DFT results

Calculations on SiH2Cl2(ad) → SiH2Cl(ad) + Cl(ad) on RuSi(110) (CsCl prototype, Ru/Si-terminated) with TMM precoverage 2.1 nm⁻² (0.97 nm² cell, tmm: trimethylenemethane) with harmonic transition-state theory on RPBE//rev-vdW-DF2 (remark: the surface itself rearranges; the layer rearranges into a higher form than its reference, and a lower one may exist; an adsorbed state may be short-lived; it may split as it lands; the barrier may be far too high, as the path may not begin at the reactant's lowest pose) yield a log10 of the forward rate constant in s⁻¹ (200 °C) of 5.9, a log10 of the forward rate constant in s⁻¹ (300 °C) of 7.1 and a log10 of the forward rate constant in s⁻¹ (400 °C) of 7.9.
With harmonic transition-state theory on rev-vdW-DF2, we obtain for detachment of CF3C(O)CC(CF3)O from the Ir adatom of Ir(CF3C(O)CC(CF3)O)* on Ir(100), with CF3C(O)CC(CF3)O remaining on the surface (remark: this method missed its lab check on barriers) a log10 of the forward rate constant in s⁻¹ (200 °C) of 3.1, a log10 of the forward rate constant in s⁻¹ (300 °C) of 5.0, a log10 of the forward rate constant in s⁻¹ (400 °C) of 6.3 and a log10 of the backward rate constant in s⁻¹ (300 °C, per site at unit coverages) of 4.8.
With harmonic transition-state theory on optB88-vdW//rev-vdW-DF2, we obtain for the reaction NiCp(NO)* → Ni(Cp)* + NO* on Ni-terminated δ-Ni2Si(100) (axes b < a < c) precovered with 5.7 CH3 per nm² (1.05 nm² cell) (remark: the same calculation in rev-vdW-DF2 missed its lab check on clean surfaces' barriers; the layer rearranges into a higher form than its reference, and a lower one may exist; DFT didn't follow the whole path; may be too fast, as any rise to the separated fragments isn't counted) a log10 of the forward rate constant in s⁻¹ (200 °C) of 5.2, a log10 of the forward rate constant in s⁻¹ (300 °C) of 6.6, a log10 of the forward rate constant in s⁻¹ (400 °C) of 7.7 and a log10 of the reaction probability per collision from the gas (300 °C, if the layer doesn't block it) of 0.0.
Calculations on Ni(tmeda)Cl2* + AlH(CH3)2* -> Ni(tmeda)Cl* + AlH(CH3)2Cl* on the Al-terminated (100) surface of NiAl (tmeda: tetramethylethylenediamine) with harmonic transition-state theory on r2SCAN+rVV10//rev-vdW-DF2 (remark: the same calculation in rev-vdW-DF2 missed its lab check on barriers; the barrier may be far too high, as the path may not begin at the reactant's lowest pose; only an estimate, as no saddle converged) yield a log10 of the forward rate constant in s⁻¹ (200 °C, per site at unit coverages) of 8.4, a log10 of the forward rate constant in s⁻¹ (300 °C, per site at unit coverages) of 9.1 and a log10 of the forward rate constant in s⁻¹ (400 °C, per site at unit coverages) of 9.5.
Calculations on AlHI2(ads) → AlHI(ads) + I(ads) on Al/Cu-terminated η2-CuAl(001) in the b < c < a axis setting with harmonic transition-state theory on optB88-vdW//rev-vdW-DF2 (remark: the same calculation in rev-vdW-DF2 missed its lab check on barriers) yield a log10 of the forward rate constant in s⁻¹ (200 °C) of 11.7, a log10 of the forward rate constant in s⁻¹ (300 °C) of 11.9, a log10 of the forward rate constant in s⁻¹ (400 °C) of 12.0, a log10 of the backward rate constant in s⁻¹ (300 °C, per site at unit coverages) of 10.4 and a log10 of the reaction probability per collision from the gas (300 °C) of 0.0.
With harmonic transition-state theory on optB88-vdW//rev-vdW-DF2, we obtain for the reaction W(cyclo[CCHCHCHCHCH])* → W* + cyclo[CCHCHCHCHCH]* on Si-terminated tetragonal WSi2(112) precovered with 14.5 Si per nm² (1.24 nm² cell) (remark: the same calculation in rev-vdW-DF2 missed its lab check on clean surfaces' barriers; the surface itself rearranges; the layer rearranges into a higher form than its reference, and a lower one may exist; the search may have missed a lower arrangement of the layer) a log10 of the forward rate constant in s⁻¹ (200 °C) of 5.3, a log10 of the forward rate constant in s⁻¹ (300 °C) of 6.8 and a log10 of the forward rate constant in s⁻¹ (400 °C) of 7.9.
Calculations on the reaction MoCp2Cl2* → MoCp2Cl* + Cl* on Mo(110) precovered with 9.1 NH per nm² (1.75 nm² cell) with harmonic transition-state theory on r2SCAN+rVV10//rev-vdW-DF2 (remark: the same calculation in rev-vdW-DF2 missed its lab check on clean surfaces' barriers; the layer rearranges into a higher form than its reference, and a lower one may exist; an adsorbed state may be short-lived; the layer has a lower arrangement that the search missed; may be too fast, as any rise to the separated fragments isn't counted) yield a log10 of the forward rate constant in s⁻¹ (200 °C) of 12.5, a log10 of the forward rate constant in s⁻¹ (300 °C) of 12.6 and a log10 of the forward rate constant in s⁻¹ (400 °C) of 12.7.
Calculations on SiF2I2(ads) → SiFI2(ads) + F(ads) on Si-terminated Mo5Si3(110) with harmonic transition-state theory on optB88-vdW//rev-vdW-DF2 (remark: the same calculation in rev-vdW-DF2 missed its lab check on barriers; the path may rise further; only an estimate, as no saddle converged) yield a log10 of the forward rate constant in s⁻¹ (200 °C) of 11.6, a log10 of the forward rate constant in s⁻¹ (300 °C) of 11.7, a log10 of the forward rate constant in s⁻¹ (400 °C) of 11.8, a log10 of the backward rate constant in s⁻¹ (300 °C, per site at unit coverages) of 4.3 and a log10 of the reaction probability per collision from the gas (300 °C) of -0.4.
Calculations on the reaction TiCpCl3* + H* → TiCpCl2* + HCl* on N/Ti-terminated TiN(100) with harmonic transition-state theory on RPBE//rev-vdW-DF2 (remark: an adsorbed state has a lower form, perhaps behind a barrier; only an estimate, as no saddle converged; a reactant or product has no intact minimum) yield a log10 of the forward rate constant in s⁻¹ (200 °C, per site at unit coverages) of 3.4, a log10 of the forward rate constant in s⁻¹ (300 °C, per site at unit coverages) of 5.0 and a log10 of the forward rate constant in s⁻¹ (400 °C, per site at unit coverages) of 6.0.
Calculations on SiH2I2* dissociation to SiH2I* and I* on the Co/Si-terminated CoSi(100) surface at a preadsorbed PF3 coverage of 4.3 nm⁻² (1.17 nm² cell) with harmonic transition-state theory on RPBE//rev-vdW-DF2 (remark: only an estimate, as no saddle converged; the reactant is unbound in this method, so this means little) yield a log10 of the forward rate constant in s⁻¹ (200 °C) of -12.6, a log10 of the forward rate constant in s⁻¹ (300 °C) of -8.4 and a log10 of the forward rate constant in s⁻¹ (400 °C) of -5.4.
With harmonic transition-state theory on r2SCAN+rVV10//rev-vdW-DF2, we obtain for the reaction CH2CHCH(CH2)O* → CH2CCH(CH2)O* + H* on Rh(100) (remark: the same calculation in rev-vdW-DF2 missed its lab check on barriers) a log10 of the forward rate constant in s⁻¹ (200 °C) of 7.2, a log10 of the forward rate constant in s⁻¹ (300 °C) of 8.2, a log10 of the forward rate constant in s⁻¹ (400 °C) of 9.0 and a log10 of the backward rate constant in s⁻¹ (300 °C, per site at unit coverages) of 7.2.
Calculations on CCHCH2CHC* + O* → CCHCHCHC* + OH* on Pt(111) with harmonic transition-state theory on rev-vdW-DF2 (remark: this method missed its lab check on barriers) yield a log10 of the forward rate constant in s⁻¹ (200 °C, per site at unit coverages) of -1.2, a log10 of the forward rate constant in s⁻¹ (300 °C, per site at unit coverages) of 1.4, a log10 of the forward rate constant in s⁻¹ (400 °C, per site at unit coverages) of 3.2 and a log10 of the backward rate constant in s⁻¹ (300 °C, per site at unit coverages) of 1.2.
With harmonic transition-state theory on rev-vdW-DF2, we obtain for the reaction Hf(NH2)F4* → HfF4* + NH2* on Hf/N-terminated HfN(100) (remark: this method missed its lab check on barriers) a log10 of the forward rate constant in s⁻¹ (200 °C) of -1.3, a log10 of the forward rate constant in s⁻¹ (300 °C) of 1.1, a log10 of the forward rate constant in s⁻¹ (400 °C) of 2.9 and a log10 of the backward rate constant in s⁻¹ (300 °C, per site at unit coverages) of 10.4.
With harmonic transition-state theory on r2SCAN+rVV10//rev-vdW-DF2, we obtain for the elementary step C2H2* → CHC* + H* on the Si-terminated (210) surface of HfSi (cell with b < c < a) (remark: the same calculation in rev-vdW-DF2 missed its lab check on barriers; the barrier may be too low, as DFT didn't follow the whole path) a log10 of the forward rate constant in s⁻¹ (200 °C) of 0.1, a log10 of the forward rate constant in s⁻¹ (300 °C) of 2.5, a log10 of the forward rate constant in s⁻¹ (400 °C) of 4.2, a log10 of the backward rate constant in s⁻¹ (300 °C, per site at unit coverages) of 6.0 and a log10 of the reaction probability per collision from the gas (300 °C) of 0.0.
Calculations on the reaction Si2H6* → SiH3SiH2* + H* on Si-terminated TaSi2(10-12) precovered with 11.8 Si per nm² (1.53 nm² cell) with harmonic transition-state theory on RPBE//rev-vdW-DF2 (remark: the reactant is unbound in this method, so this means little) yield a log10 of the forward rate constant in s⁻¹ (200 °C) of 5.2, a log10 of the forward rate constant in s⁻¹ (300 °C) of 6.4 and a log10 of the forward rate constant in s⁻¹ (400 °C) of 7.2.
With harmonic transition-state theory on r2SCAN+rVV10//rev-vdW-DF2, we obtain for the reaction Cu(iPr-amd)* → Cu* + iPr-amd* on Al-terminated θ-CuAl2(001) precovered with 5.5 C2H5 per nm² (1.83 nm² cell, iPr-amd: N,N'-diisopropylacetamidinate) (remark: the same calculation in rev-vdW-DF2 missed its lab check on clean surfaces' barriers; the surface itself rearranges; the layer rearranges into a higher form than its reference, and a lower one may exist; an adsorbed state may be short-lived; may be too fast, as any rise to the separated fragments isn't counted) a log10 of the forward rate constant in s⁻¹ (200 °C) of -0.1, a log10 of the forward rate constant in s⁻¹ (300 °C) of 2.2 and a log10 of the forward rate constant in s⁻¹ (400 °C) of 3.8.
Calculations on the reaction SiH2Cl2* → SiHCl2* + H* on Si-terminated PtSi(011) (axes b < a < c) precovered with 17.7 Pt per nm² (1.58 nm² cell) with harmonic transition-state theory on rev-vdW-DF2 (remark: this method missed its lab check on clean surfaces' barriers; an adsorbed state may be short-lived; it may split as it lands) yield a log10 of the forward rate constant in s⁻¹ (200 °C) of 12.1, a log10 of the forward rate constant in s⁻¹ (300 °C) of 12.1 and a log10 of the forward rate constant in s⁻¹ (400 °C) of 12.1.
Calculations on the surface reaction SiH2N(C(CH3)(NCH3))(CH3)(ads) → SiHN(C(CH3)(NCH3))(CH3)(ads) + H(ads) on CoSi2(110) (Co/Si termination) with harmonic transition-state theory on optB88-vdW//rev-vdW-DF2 (remark: the same calculation in rev-vdW-DF2 missed its lab check on barriers) yield a log10 of the forward rate constant in s⁻¹ (200 °C) of 11.7, a log10 of the forward rate constant in s⁻¹ (300 °C) of 12.0, a log10 of the forward rate constant in s⁻¹ (400 °C) of 12.2 and a log10 of the backward rate constant in s⁻¹ (300 °C, per site at unit coverages) of 12.3.
With harmonic transition-state theory on rev-vdW-DF2, we obtain for the reaction Ru(Me-amd)2(CO)2* + O* → Ru(Me-amd)(CO)2* + CH3NC(CH3)(O)NCH3* on Ru(10-15) precovered with 5.9 O per nm² (1.69 nm² cell, Me-amd: N,N'-dimethylacetamidinate) (remark: this method missed its lab check on clean surfaces' barriers; the layer rearranges into a higher form than its reference, and a lower one may exist; the search may have missed a lower arrangement of the layer; the path's real top is probably higher; only an estimate, as no saddle converged; may be too fast, as any rise to the separated fragments isn't counted) a log10 of the forward rate constant in s⁻¹ (200 °C, per site at unit coverages) of -1.8, a log10 of the forward rate constant in s⁻¹ (300 °C, per site at unit coverages) of 0.5 and a log10 of the forward rate constant in s⁻¹ (400 °C, per site at unit coverages) of 2.2.
With harmonic transition-state theory on rev-vdW-DF2, we obtain for the surface step SiHOC(CH3)(CHC(CH3)(O))* → acac* + SiH* on the Sc/Si-terminated ScSi(010) surface (axes c < a < b) (acac: acetylacetonate) (remark: this method missed its lab check on barriers) a log10 of the forward rate constant in s⁻¹ (200 °C) of 9.5, a log10 of the forward rate constant in s⁻¹ (300 °C) of 10.1, a log10 of the forward rate constant in s⁻¹ (400 °C) of 10.6 and a log10 of the backward rate constant in s⁻¹ (300 °C, per site at unit coverages) of 3.3.
With harmonic transition-state theory on rev-vdW-DF2, we obtain for the surface reaction Al(CH3CH(CH2)CH3)2(ads) + RuF5(ads) → Al(CH3CH(CH2)CH3)2F(ads) + RuF4(ads) on Al/Ru-terminated RuAl(110) (remark: this method missed its lab check on barriers; a lower minimum lies just before the saddle) a log10 of the forward rate constant in s⁻¹ (200 °C, per site at unit coverages) of 10.2, a log10 of the forward rate constant in s⁻¹ (300 °C, per site at unit coverages) of 10.7 and a log10 of the forward rate constant in s⁻¹ (400 °C, per site at unit coverages) of 11.1.
With harmonic transition-state theory on rev-vdW-DF2, we obtain for the chlorine abstraction by AlCl3* from ZrCpCl3*, yielding ZrCpCl2* + AlCl4*, on the Al termination of D0_23-ZrAl3(110) (remark: this method missed its lab check on barriers; further bonds break past the saddle) a log10 of the forward rate constant in s⁻¹ (200 °C, per site at unit coverages) of 6.6, a log10 of the forward rate constant in s⁻¹ (300 °C, per site at unit coverages) of 7.6, a log10 of the forward rate constant in s⁻¹ (400 °C, per site at unit coverages) of 8.2 and a log10 of the backward rate constant in s⁻¹ (300 °C, per site at unit coverages) of 6.9.
With harmonic transition-state theory on optB88-vdW//rev-vdW-DF2, we obtain for the reaction Mo(NH3)P(PF3)3* → Mo(NH3)P(PF3)2* + PF3* on Mo/N-terminated β-Mo2N(001) (remark: the same calculation in rev-vdW-DF2 missed its lab check on barriers) a log10 of the forward rate constant in s⁻¹ (200 °C) of 4.7, a log10 of the forward rate constant in s⁻¹ (300 °C) of 6.4, a log10 of the forward rate constant in s⁻¹ (400 °C) of 7.6 and a log10 of the backward rate constant in s⁻¹ (300 °C, per site at unit coverages) of -2.9.
Calculations on the splitting of surface-bound Si3H8 into adsorbed SiH3SiH2SiH2 and one hydrogen adatom on the silicon-terminated (10-12) face of NbSi2 precovered with 16.3 fluorine atoms per square nanometer (1.53 nm² cell) with harmonic transition-state theory on r2SCAN+rVV10//rev-vdW-DF2 (remark: the same calculation in rev-vdW-DF2 missed its lab check on clean surfaces' barriers; the surface itself rearranges; the layer rearranges into a lower form than its reference; it may split as it lands; the layer has a lower arrangement that the search missed; the barrier may be far too high, as the path may not begin at the reactant's lowest pose; counts from the reactant's rearranged layer; the top may be too high, as its layer is in a higher form than the reactant's; may include a further rebuilding of the surface) yield a log10 of the forward rate constant in s⁻¹ (200 °C) of -7.8, a log10 of the forward rate constant in s⁻¹ (300 °C) of -4.2 and a log10 of the forward rate constant in s⁻¹ (400 °C) of -1.6.